Compound & Symmetry & System & Functional & Remark & Result \\
\hline
orthorhombic RhMo3Ta4 & Pmmm & - & r2SCAN & - & total magnetic moment per atom 0.0 μB/atom \\
orthorhombic Al28Cu4Sr8C & Pmm2 & spin polarisation off & r2SCAN & - & volume 21 Å³ per atom \\
tetragonal AuYTe2 & P-421m & (001)-oriented surface & r2SCAN & - & surface energy γ 0.3 J m-2 \\
double perovskite TaYbBa2O6 & - & (311)-oriented surface & r2SCAN & may be polar & surface energy γ 1.4 J m-2 \\
cubic CoTa3 & Pm-3n & - & r2SCAN & - & volume 16 Å³ per atom \\
cubic GaPdCu2 & F-43m & - & r2SCAN+rVV10 & - & formation enthalpy -0.3 eV atom⁻¹ \\
orthorhombic N7O16Sb8PF48 & Immm & - & optB86b-vdW & - & formation enthalpy -1.7 eV atom⁻¹ \\
tetragonal CdBeGe2P4 & I-4 & - & r2SCAN & - & donor level depth E_C − E_D (hydrogenic model) 26.4 meV; hydrogenic donor radius 22.4 Å; static relative permittivity ε_r screening a point charge 12.1 \\
orthorhombic InLa2Te & Cmcm & - & r2SCAN & - & G-modulus 28 GPa; Young's modulus (Y) 71 GPa \\
cubic Ta6Zr6F & Fd-3m & spin polarisation off & r2SCAN & - & formation enthalpy -0.3 eV atom⁻¹ \\
spinel Cr2ZnO4 & - & (100)-oriented surface & r2SCAN+U & - & surface energy γ 1.8 J m-2 \\
cubic ordered Hf0.5Zr0.5Tc & Fm-3m & (311)-oriented surface & r2SCAN+rVV10 & - & E_vac − E_F 3.7 eV \\
Zr4SiC2 & P63/mmc & - & r2SCAN & - & volume 17 Å³ per atom \\
monoclinic tridymite (SiO2) & Cc & interstitial Na & r2SCAN & may include the filling of a band & binding energy of an extra sodium atom to the host lattice -1.40 eV; voltage for inserting one sodium atom -1.40 V \\
tetragonal Ti2ZrHfP2 & I4mm & - & r2SCAN & - & formation enthalpy -1.2 eV atom⁻¹ \\
CoIr3 & P4/mmm & - & r2SCAN & - & B_0 321 GPa \\
monoclinic V3Ra2O9 & Cc & - & r2SCAN+U & - & formation enthalpy -2.8 eV atom⁻¹ \\
triclinic AuAsI & P-1 & - & r2SCAN+rVV10 & - & volume 30 Å³ per atom \\
Hf24Zr8N & C2 & no spin & r2SCAN & - & volume 22 Å³ per atom \\
MgGeAs2 & I-42d & (110) surface & r2SCAN+rVV10 & - & surface energy γ 0.8 J m-2 \\
NiCaSi2O6 clinopyroxene & - & neutral Ni vacancy (V(Ni)) & r2SCAN+U & - & total magnetic moment change ΔM upon vacancy formation 4 μ_B \\
hexagonal Ga2Au2Sb & P63/mmc & - & r2SCAN & - & calculated E_g 0.0 eV \\
6H-SiC & P63mc & substitutional Al impurity at the Si site (Al(Si)) & r2SCAN, against HSE06's band edges & - & acceptor ionization energy 0.28 eV; distance of the deepest charge transition level from the closer band edge 0.28 eV \\
MgZn2-type Os2Ce & - & - & r2SCAN & - & formation enthalpy -0.2 eV atom⁻¹ \\
triclinic Sn13Co2 & P-1 & (010)-oriented surface, spin polarisation off & r2SCAN & - & E_vac − E_F 4.3 eV \\
monoclinic Ge3TcS8F48 & C2/m & - & r2SCAN+rVV10 & the magnetic order is undecided & maximum local magnetic moment 1.71 μ_B; spontaneous magnetization 0.04 T; energy advantage of parallel spin alignment over the best alternative arrangement 0.0 meV per magnetic atom \\
monoclinic Sn3FeCd4Ag8Se12S4 & Cm & - & HSE06 & - & calculated E_g 0.0 eV \\
monoclinic Nb3ScO9 & C2/c & - & r2SCAN & - & G-modulus 11 GPa; Young's modulus (Y) 28 GPa \\
Ga2SiS & I-42d & - & a search for surface states (r2SCAN+rVV10) & may differ on a face or cut of like energy & calculated band gap narrowing due to unoccupied surface states 0.41 eV; calculated band gap narrowing due to occupied surface states 0.08 eV; calculated energy range of the band gap covered by surface states 0.49 eV \\
Zr4CN & Imma & - & PBEsol & - & G-modulus 49 GPa; Young's modulus (Y) 132 GPa \\
orthorhombic CuPd2Sr3 & Pnma & - & r2SCAN & - & G-modulus 17 GPa; Young's modulus (Y) 45 GPa \\
CsCl-type ZnZr & - & (211)-oriented surface & LDA & - & surface energy γ 2.0 J m-2 \\